gaseous RuH(OSiF(OSiH3)2)(C2H5)Cp(CO) was studied in ωB97X-D3(BJ) (remark: a species has a lower, rearranged form), where its total dipole moment equals 6.20 D.
Within ωB97X-D3(BJ), gaseous ZrCl4 is found to have a total dipole moment of 0.01 D.
gaseous ZrI4 was studied in PBE0-D3(BJ), where its permanent dipole moment equals 0.00 D, its E(HOMO) equals -7.91 eV, its calculated HOMO/LUMO gap, ΔE_H-L equals 4.91 eV, its E_ZPE equals 7.1 kJ/mol, its standard entropy S° at 298 K equals 421 J/(mol K) and its harmonic frequency of the mode with the highest IR intensity equals 262 cm⁻¹.
gaseous WF5(NCO) (name: pentafluoro(isocyanato)tungsten) was studied in ωB97M-V without VV10//ωB97X-D3(BJ), where its permanent dipole moment equals 1.42 D.